## ZrSe2Cl2 (C2/m), sheet, 2 layers
LDA results
calculated smallest direct gap: 1.252 eV

## La2Cl5At (Pm, monoclinic), neutral vacancy on the La sublattice (next to 1 At and 8 Cl), 32-atom cell
r2SCAN results
largest spin moment on one atom: 0.893 μB

## Ag2H2F5 (Immm, orthorhombic), (100) facet, 7.1 Å film
PBEsol results
surface energy: 0.3 J/m²

## ReMo4S9Te (Cm, monoclinic)
mBEEF results
net moment: 0.0 μB per atom

## PtPS (P213, cubic), (110) facet, 8.2 Å film
MS-B86bl results
remark: doubtful: it includes the strain energy of another functional's geometry
surface energy: 0.5 J/m²

## Ta-Pt-Ni compound TaPt3Ni (C2/c, monoclinic), (001) facet, 8.9 Å film
HSE06 results
work function: 5.1 eV

## Sc6ZrSe8 (scandium zirconium selenide) (I4/mmm, tetragonal), neutral Zr self-interstitial, 30-atom cell
LDA results
density of states within about 0.4 eV of the Fermi level: 0.538 states/eV per atom

## V4Rh (C2/m), (001) surface, 10.5 Å film
PBEsol results
work function: 3.9 eV

## Ti2Co3Ge (titanium cobalt germanide) (P63/mmc, hexagonal)
SevenNet-0 (machine-learned potential) results
shear modulus (Hill average): 57.82 GPa
Young's modulus (Hill average): 157.8 GPa
elastic constant C11: 283.4 GPa
elastic constant C12: 140.8 GPa
elastic constant C13: 146.4 GPa
elastic constant C33: 308.9 GPa

## V-Rh-Pt compound V3Rh2Pt (P4/mmm, tetragonal), (110) facet, 7.6 Å film
HSE06 results
density of states within about 0.2 eV of the Fermi level: 0.731 states/eV per atom

## Sc-Pd-Sn compound Sc3Pd12Sn (P4/mmm, tetragonal), neutral vacancy on the Pd sublattice (site 2 of 5), 32-atom cell
r2SCAN results
mean outward shift of the defect site's first shell of neighbours: -0.041 Å
largest shift of a host atom: 0.070 Å

## InGa2Te4 (indium gallium telluride) (I-4, tetragonal), neutral vacancy on the Te sublattice, 35-atom cell
HSE06 results
density of states within about 0.4 eV of the Fermi level: 0.203 states/eV per atom

## MgTi3C (magnesium titanium carbide) (Pm-3m, cubic), Sn incorporated on the Mg sublattice, 1 in 8
r²SCAN+SOC results
remark: doubtful: it includes the strain energy of another functional's geometry
substitution energy: -1.8 eV

## AuNaI4O12 (P1, triclinic), Ge incorporated on the I sublattice (site 2 of 4), 1 in 8
vdW-DF2 results
net spin moment of the cell: 1.001 μB
largest spin moment on one atom: 0.218 μB

## La-Ir-Sn compound LaIrSn (P31m, trigonal)
r2SCAN results
density of states within about 0.4 eV of the Fermi level: 0.548 states/eV per atom

## BiMg2Ba2AsH2 (P21/m, monoclinic)
PET-OMAD-S (machine-learned potential) results
shear modulus (Hill average): 18.42 GPa
Young's modulus (Hill average): 45.77 GPa
highest zone-centre vibration of the computed cell: 815.4 cm⁻¹
Poisson's ratio (Hill average): 0.243
longitudinal speed of sound in a polycrystal: 3.194 km/s
transverse speed of sound in a polycrystal: 1.862 km/s

## NiTeO2 (R-3m, rhombohedral), neutral vacancy on the O sublattice, 32-atom cell, from the pure elements
r2SCAN results
remark: doubtful: two programs disagree under PBEsol
defect formation energy: 2.6 eV

## BaCuN (barium copper nitride) (P42/mmc, tetragonal), neutral vacancy on the Ba sublattice, 24-atom cell, from the pure elements
r2SCAN results
defect formation energy: 3.9 eV

## GaAl7N8 (gallium aluminum nitride) (Fmm2, orthorhombic), neutral vacancy on the Al sublattice (site 3 of 4), 48-atom cell, from the pure elements
r²SCAN+D4 results
defect formation energy: 9.0 eV

## Ta-Co compound TaCo2 (Fd-3m, cubic)
PBEsol results
lattice constant a: 6.643 Å
lab value: a = 6.761 Å (C15, 298 K)

## Mg2STe (R3m, rhombohedral)
r2SCAN results
volume: 28 Å³ per atom

## Mn4C (manganese carbide) (Pm-3m, cubic), Si incorporated on the C sublattice, 1 in 7
PBEsol results
remark: doubtful
density of states within about 0.4 eV of the Fermi level: 0.883 states/eV per atom
spin polarisation near the Fermi level: -35.93 %
net spin moment of the cell: 0.424 μB
largest spin moment on one atom: 3.347 μB

## Hf2PdGe2 (hafnium palladium germanide) (P4/mbm, tetragonal), (100) facet, 13.1 Å film
LDA results
work function: 3.9 eV

## orthorhombic CsO4I (Pnma), (001) surface, 7.2 Å film
r²SCAN+rVV10 results
ionization potential: 7.7 eV